- tetragonal TiNb (P4/nmm), (001) facet, 12.8 Å film: r2SCAN surface energy σ 1.64 J m-2
- monoclinic Ag₂Te₂Se (C2/m), (010) facet, 8.2 Å film: r2SCAN (remark: doubtful: it includes the strain energy of another functional's geometry) surface energy σ 0.40 J m-2
- SrCoNi2 (R-3m), (11-20) surface, 4.0 Å film: PBEsol+SOC surface energy σ 1.56 J m-2
- hexagonal LaRhGe (P6₃/mmc), (112̄0) facet, 4.2 Å film: optB88-vdW (remark: doubtful: it includes the strain energy of another functional's geometry) surface energy σ 1.20 J m-2